{"compound": "BaAgBi2", "space_group": "P4/nmm", "method": "r2SCAN+rVV10", "Fermi-level DOS including spin-orbit effects [per eV per atom]": 0.60}